compound; space group; functional; result
Fe2O(AsO4); Cc; PBEsol; enthalpy of formation -1.19 eV/atom
CaYCrO4; Pc; HSE06; "spin-alignment-induced bandgap narrowing in HSE06 0.58 eV; HSE06 band gap in the ferromagnetic state 4.02 eV"